Computed values

| Formula | System | Theory | Remark | Result |
|---|---|---|---|---|
| octafluorocyclobutane adsorbed on bare Ru(0001) | coverage 0.99 per nm², intact | rev-vdW-DF2 | the same calculation in r2SCAN+rVV10 missed its lab check | adsorption energy E_ads (negative = exothermic) -0.28 eV |
| propane adsorbed on α-cristobalite SiO2(101) with 4.9 single silanols per nm² | coverage 0.61 per nm², intact | r²SCAN+rVV10 | this method missed its lab check | adsorption energy E_ads (negative = exothermic) -0.31 eV |
| SiBr4 on amorphous HfO2 with 6.7 OH/nm² | coverage 0.84 per nm², intact | HSE06-D3//r²SCAN+rVV10 | not checked against measurements; one small patch, and a learned potential made the glass; at best metastable, as a reacted form is lower in r2SCAN+rVV10 | adsorption energy E_ads (negative = exothermic) -1.87 eV |
| C2H4 adsorbed on Si-terminated tetragonal MoSi2(112) | - | r²SCAN+rVV10//rev-vdW-DF2 | the same calculation in rev-vdW-DF2 missed its lab check | E_ads (negative if bound) -1.52 eV; formation energy ΔE_f with respect to gaseous CH4 and H2 1.10 eV |